Computed values

cyclo[C(CC)CHCHCHCH] adsorbed on Mo(110) precovered with 10.7 O per nm² (1.12 nm² cell) was studied in rev-vdW-DF2 (remark: the layer rearranges into a higher form than its reference, and a lower one may exist; the layer has a lower arrangement that the search missed), where its minimum bond length from adsorbed-species carbon to surface molybdenum equals 2.09 angstrom and its d_max(C-C) within the adsorbate equals 1.46 angstrom.